crystal & symmetry & functional & remark & result \\
\hline
RbHI₂ & I4/mcm, #140 & PBEsol+D3(BJ) & - & direction-averaged hole mass mh (harmonic mean) 0.730 m_0; G_Hill 4.79 GPa; Hill-averaged Young's modulus 12.94 GPa; c11 27.29 GPa; c12 14.38 GPa \\
MgPbF6 & Fm-3m & optB88-vdW & doubtful & direction-averaged hole mass mh (harmonic mean) 3.181 m_0 \\
BiTeF & P3m1 & r²SCAN+rVV10 & - & direction-averaged hole mass mh (harmonic mean) 0.456 m_0 \\
Li₂Ga₂SeS₃ & C2, #5 & r2SCAN meta-GGA & - & direction-averaged hole mass mh (harmonic mean) 0.607 m_0; highest Gamma-point phonon wavenumber of the calculated cell 375.9 cm⁻¹; energy of mixing ΔE_mix (reference states: LiGaS₂ and LiGaSe₂, both in space group I4̄2d) 3.571 meV/atom \\